product complex formed when Sn(N(CH3)2)4 is protonolyzed by N2H4 in the gas phase to Sn(N(CH3)2)3(NH2NH) and HN(CH3)2, singlet spin state by ωB97X-D3(BJ) -> entropy change from the isolated reactants at 298 K and 1 bar -171.5 J/(mol K), Hirshfeld group charge Q of the atoms originating from the first reactant 0.04 e
the reaction H2O* → OH* + H* on Ru(10-15) precovered with 5.9 C2H5 per nm², 1.35 nm² cell by r2SCAN+rVV10//rev-vdW-DF2 (remark: the same calculation in rev-vdW-DF2 missed its lab check on clean surfaces' barriers; the layer has a lower arrangement that the search missed; the search may have missed a lower arrangement of the layer) -> activation barrier relative to the adsorbed reactant 0.56 eV
Si(100)-(2×1), with one F on each dimer atom, one impact of a neutral 15 eV Ar atom, incident along the normal, aimed at a point 0.1 Å from the middle of the widest gap between the top atoms, on a line that passes 1.89 Å from Si 1.2 Å below the top and 0.15 Å from Si 2.5 Å below the top, slab at 0 K by r2SCAN molecular dynamics (remark: one trajectory, not a mean) -> final Ek(remaining atoms) at t = 537 fs 2.79 eV, ΔE_pot at end of run (537 fs) 8.19 eV, dissipated energy E_diss from damping that mimics the surrounding solid (end of run, 537 fs) 3.38 eV
an extra Na atom in amorphous Ru50Zr50, relaxed from the largest voids, mean over sites by RPBE on r2SCAN geometries (remark: the same calculation in r2SCAN missed its lab check; a learned potential made the glass; single hops understate the barrier to diffusion) -> minimum migration energy for one hop 1.38 eV
MoOCl4→SiCl4→H2 thermal ALD of MoSi2 on Mo/Si-terminated tetragonal MoSi2 (110), doses: 10 Pa for 2 s then 100 Pa for 10 s then 100 Pa for 10 s, with 5 s purges by a mean-field microkinetic model on r2SCAN+rVV10//rev-vdW-DF2 (worse than guessing on published processes) (remark: this model missed its lab check; no growth of MoSi2, with solid SiO2 favoured; that may be false, as this functional puts deposition too far uphill) -> net growth per cycle (GPC) of Mo at 100 °C 0.00 atoms/nm², net growth per cycle (GPC) of Si at 100 °C 0.00 atoms/nm², net growth per cycle (GPC) of Mo at 200 °C 0.00 atoms/nm², net growth per cycle (GPC) of Si at 200 °C -0.0052 atoms/nm², net growth per cycle (GPC) of Mo at 300 °C 0.00 atoms/nm², net growth per cycle (GPC) of Si at 300 °C -0.014 atoms/nm²
a shorted capacitor of tetragonal (P4mm) PbTiO3 (001) on SrO-ended SrRuO3(001) and under Pd(001), 17 cation planes thick, ending in TiO2, cubic perovskite SrRuO3 and fcc Pd strained to fit the film, abrupt single-domain model by PBEsol on r2SCAN+rVV10 geometries (remark: not checked against measurements; sensitive to spin; a band edge is near the Fermi level in r2SCAN+rVV10, so carriers may spill into the film; carriers spilled into the film in r2SCAN+rVV10, so barriers and fields reflect a pinned band edge, not the interface) -> interface-averaged electron Schottky barrier in the up-polarized state minus that in the down-polarized state 0.31 eV
gaseous In2(dmae)2(Me)4 in the saturated vapor over solid In2(dmae)2(Me)4, molecular crystal, space group Pna21 by r2SCAN-D4//rev-vdW-DF2 (remark: the same calculation in rev-vdW-DF2 missed its lab check on differences between like compounds; melting and decomposition are ignored; this method overstates metal-organics' vapor pressures, on average over tenfold) -> molar fraction at a saturation vapour pressure of 1 Torr 1
amorphous indium gallium oxide with an atomic In:Ga ratio of 1:5, Ga atom (bonded to 5 O; to 4 O without the defect; 2.77 Å from the defect) at interstitial H (charge -1; as a hydroxyl; nearest metals Ga at 2.4 Å, Ga at 2.7 Å, In at 2.7 Å, Ga at 2.8 Å and In at 3.2 Å) by LAK on r2SCAN geometries (remark: such values missed their lab check; a learned potential made the glass; it may ionize in a larger cell; metals trap two of the electrons, and in HSE06 such forms are almost never as stable as charge +1) -> ⁷¹Ga QCC (C_Q) -21.5 MHz